titanium iron cobalt germanide TiFeCoGe [F-43m, cubic] by r2SCAN → interband ε2 at 0.5 eV 13, interband ε2 at 0.75 eV 16, interband ε2 at 1 eV 18, interband ε2 at 1.25 eV 17, interband ε2 at 1.5 eV 17, interband ε2 at 2 eV 17
titanium niobium nitride Ti3NbN4 [Pm-3m, cubic] by r2SCAN → interband ε2 at 3 eV 2.0, interband ε2 at 5 eV 5.6
barium scandium titanium sulfide Ba2ScTiS6 [R-3m, rhombohedral] by r2SCAN → interband ε2 at 0.5 eV 9.4, interband ε2 at 0.75 eV 2.6, interband ε2 at 1 eV 1.1, interband ε2 at 1.25 eV 1.8, interband ε2 at 1.5 eV 5.1, interband ε2 at 2 eV 7.0
Ta2Co [I4/mcm] by r2SCAN → interband ε2 at 0.5 eV 89, interband ε2 at 0.75 eV 63, interband ε2 at 1 eV 45, interband ε2 at 1.25 eV 43, interband ε2 at 1.5 eV 41, interband ε2 at 2 eV 27
tantalum molybdenum carbide TaMoC [P3m1, trigonal] by r2SCAN → interband ε2 at 3 eV 21, interband ε2 at 5 eV 12
Y-Sc-Mg-Au compound YSc2MgAu4 [R-3m, rhombohedral] by r2SCAN → interband ε2 at 0.5 eV 98, interband ε2 at 0.75 eV 82, interband ε2 at 1 eV 45, interband ε2 at 1.25 eV 22, interband ε2 at 1.5 eV 14, interband ε2 at 2 eV 10
Mg-Ag-Au compound Mg5AgAu3 [P6_3/mcm, hexagonal] by r2SCAN → interband ε2 at 3 eV 5.3, interband ε2 at 5 eV 3.2
Ta-Nb-W compound Ta2Nb3W2 [C2/m, monoclinic] by r2SCAN → interband ε2 at 0.5 eV 116, interband ε2 at 0.75 eV 45, interband ε2 at 1 eV 25, interband ε2 at 1.25 eV 18, interband ε2 at 1.5 eV 17, interband ε2 at 2 eV 21
BaB6 [Pm-3m] by r2SCAN → interband ε2 at 3 eV 5.5, interband ε2 at 5 eV 7.4
Hf-Rh-Sn compound HfRhSn [P-62m, hexagonal] by r2SCAN → interband ε2 at 3 eV 18, interband ε2 at 5 eV 12
gold antimonide AuSb [Cmcm, orthorhombic] by r2SCAN+rVV10 → interband ε2 at 0.5 eV 60, interband ε2 at 0.75 eV 43, interband ε2 at 1 eV 37, interband ε2 at 1.25 eV 29, interband ε2 at 1.5 eV 23, interband ε2 at 2 eV 16
TaNb2V [P4/mmm] by r2SCAN → interband ε2 at 3 eV 17, interband ε2 at 5 eV 16
Sc-Pt-Au compound Sc5Pt2Au [Pbam, orthorhombic] by r2SCAN → interband ε2 at 0.5 eV 60, interband ε2 at 0.75 eV 42, interband ε2 at 1 eV 31, interband ε2 at 1.25 eV 27, interband ε2 at 1.5 eV 26, interband ε2 at 2 eV 12
Ti-Pd-Cu compound TiPdCu4 [F-43m, cubic] by r2SCAN → interband ε2 at 3 eV 23, interband ε2 at 5 eV 5.6
Sr-Ga compound Sr2Ga3 [Fdd2, orthorhombic] by r2SCAN → interband ε2 at 3 eV 10, interband ε2 at 5 eV 4.8
Zr3Ni2RhGa3 [P-62m] by r2SCAN → interband ε2 at 3 eV 19, interband ε2 at 5 eV 9.5
Sr-La-In compound SrLaIn4 [Imm2, orthorhombic] by r2SCAN → interband ε2 at 3 eV 15, interband ε2 at 5 eV 5.1
titanium platinum silicide Ti2Pt8Si [Immm, orthorhombic] by r2SCAN → interband ε2 at 3 eV 26, interband ε2 at 5 eV 8.4
V-Ni-Pd-Pt compound VNi2PdPt [P2_1/m, monoclinic] by r2SCAN → interband ε2 at 0.5 eV 132, interband ε2 at 0.75 eV 90, interband ε2 at 1 eV 64, interband ε2 at 1.25 eV 52, interband ε2 at 1.5 eV 49, interband ε2 at 2 eV 40
YMgCuZn [F-43m] by r2SCAN → interband ε2 at 3 eV 18, interband ε2 at 5 eV 6.5
CoRhP [P4/nmm] by r2SCAN → interband ε2 at 3 eV 16, interband ε2 at 5 eV 9.2
ordered Mg0.5Zn0.5Au [P4/mmm, tetragonal] by r2SCAN → interband ε2 at 0.5 eV 32, interband ε2 at 0.75 eV 20, interband ε2 at 1 eV 23, interband ε2 at 1.25 eV 22, interband ε2 at 1.5 eV 25, interband ε2 at 2 eV 24
Pd2AgGa6 [C2/m] by r2SCAN → interband ε2 at 0.5 eV 36, interband ε2 at 0.75 eV 29, interband ε2 at 1 eV 34, interband ε2 at 1.25 eV 38, interband ε2 at 1.5 eV 33, interband ε2 at 2 eV 28
lanthanum platinum indium germanide La2Pt4In3Ge [P-4m2, tetragonal] by r2SCAN → interband ε2 at 3 eV 8.4, interband ε2 at 5 eV 7.6